Computed values

Calculations on the ligand redistribution ZrCl4(g) + In(CH3)3(g) → Zr(CH3)Cl3(g) + In(CH3)2Cl(g) with collision-limit rate theory on ωB97M-V//ωB97X-D3(BJ) (remark: not checked against measurements; no saddle was found, and the real rate may be far lower) yield a log10 of an upper limit on the reaction probability per collision at 100 °C in the high-pressure limit of -2.5, a log10 of an upper limit on the reaction probability per collision at 200 °C in the high-pressure limit of -1.8, a log10 of an upper limit on the reaction probability per collision at 300 °C in the high-pressure limit of -1.4 and a log10 of an upper limit on the reaction probability per collision at 400 °C in the high-pressure limit of -1.1.